tetragonal MoWGe2Si2 (#99)
functional: PBE
density of electronic states g(E) within roughly 0.4 eV on either side of the Fermi level: 0.183 states/eV per atom

full-Heusler FeCo2Si
functional: r2SCAN+rVV10
remark: doubtful
density of electronic states g(E) within roughly 0.4 eV on either side of the Fermi level: 0.283 states/eV per atom
near-EF spin polarization: -1.48 %

trigonal WHfCN (#156), neutral N monovacancy, 36-atom host supercell
functional: r2SCAN
density of electronic states g(E) within roughly 0.4 eV on either side of the Fermi level: 0.388 states/eV per atom

trigonal SnSi3C2Ge2 (#156), In substitutional on Sn, site fraction 1/4
functional: r2SCAN
density of electronic states g(E) within roughly 0.4 eV on either side of the Fermi level: 0.096 states/eV per atom

trigonal Ta2CN (#156), neutral N monovacancy, 36-atom host supercell
functional: r2SCAN+D3(BJ)
density of electronic states g(E) within roughly 0.4 eV on either side of the Fermi level: 0.383 states/eV per atom

trigonal ordered NbSe1.75Te0.25 (#156), neutral Se monovacancy (site 2 of 7), 36-atom host supercell
functional: PBE
remark: doubtful
density of electronic states g(E) within roughly 0.4 eV on either side of the Fermi level: 0.696 states/eV per atom

NbSiC2 (R3m)
functional: LAK
density of electronic states g(E) within roughly 0.4 eV on either side of the Fermi level: 0.373 states/eV per atom

GeSi4C (P3m1)
functional: r2SCAN
density of electronic states g(E) within roughly 0.4 eV on either side of the Fermi level: 0.079 states/eV per atom

orthorhombic AlInMn (#69)
functional: PBE
density of electronic states g(E) within roughly 0.4 eV on either side of the Fermi level: 0.593 states/eV per atom
near-EF spin polarization: -21.75 %
maximum spin magnetic moment on a single atom: 2.196 Bohr magnetons

WVO4 (P-6m2), F substituting for O (next to 3 V), 1 in 16
functional: r2SCAN+rVV10
density of electronic states g(E) within roughly 0.4 eV on either side of the Fermi level: 0.181 states/eV per atom
near-EF spin polarization: -46.23 %
total spin magnetic moment of the cell: 2.228 Bohr magnetons
maximum spin magnetic moment on a single atom: 0.806 Bohr magnetons

rhombohedral Ta4ZrC5 (#166), neutral Zr monovacancy, 40-atom host supercell
functional: r2SCAN
density of electronic states g(E) within roughly 0.4 eV on either side of the Fermi level: 0.263 states/eV per atom

orthorhombic Mo3GeSi5 (#42)
functional: r2SCAN+SOC
density of electronic states g(E) within roughly 0.4 eV on either side of the Fermi level: 0.103 states/eV per atom

hexagonal Pd6Si2Ge (#174)
functional: PBE
density of electronic states g(E) within roughly 0.4 eV on either side of the Fermi level: 0.223 states/eV per atom

trigonal Mo2NbCN2 (#156), neutral H interstitial defect, 24-atom host supercell
functional: r2SCAN
density of electronic states g(E) within roughly 0.4 eV on either side of the Fermi level: 0.320 states/eV per atom

orthorhombic Hf2CSi (#31)
functional: optB88-vdW
density of electronic states g(E) within roughly 0.4 eV on either side of the Fermi level: 0.455 states/eV per atom

SnHfS2Se2, free-standing 2D crystal
functional: PBEsol
remark: doubtful
density of electronic states g(E) within roughly 0.4 eV on either side of the Fermi level: 0.157 states/eV per atom

rhombohedral TaSi4C5 (#160), As substitutional on C (site 3 of 5), site fraction 1/20
functional: r2SCAN
remark: doubtful: the average over energy may be far from the value at the Fermi level itself, and can even change the other way
density of electronic states g(E) within roughly 0.4 eV on either side of the Fermi level: 0.172 states/eV per atom

Si3C (P-4m2), Al substituting for Si (next to 4 Si), 16.7% Al
functional: PBE
density of electronic states g(E) within roughly 0.4 eV on either side of the Fermi level: 0.280 states/eV per atom

cubic Mo2Hf (#227), Sc substitutional on Hf, x_Sc = 25%
functional: WC
density of electronic states g(E) within roughly 0.4 eV on either side of the Fermi level: 0.692 states/eV per atom

rhombohedral ordered Hf0.5Ti0.5C (#166), neutral C monovacancy, 28-atom host supercell
functional: r2SCAN
density of electronic states g(E) within roughly 0.4 eV on either side of the Fermi level: 0.175 states/eV per atom

CaZnCu4O6 (Pmm2)
functional: r2SCAN
density of electronic states g(E) within roughly 0.4 eV on either side of the Fermi level: 0.323 states/eV per atom

trigonal AgYMg (#157), neutral Ag antisite on the Y site, 27-atom host supercell
functional: r2SCAN
density of electronic states g(E) within roughly 0.4 eV on either side of the Fermi level: 0.746 states/eV per atom

orthorhombic Ti2HfN3 (#71), P substitutional on N (site 2 of 2), x_P = 6.67%
functional: PBE
density of electronic states g(E) within roughly 0.4 eV on either side of the Fermi level: 0.445 states/eV per atom

HfZrN2 (P-3m1), neutral Hf vacancy (site 2 of 2), 36-atom cell
functional: PBEsol
density of electronic states g(E) within roughly 0.4 eV on either side of the Fermi level: 0.276 states/eV per atom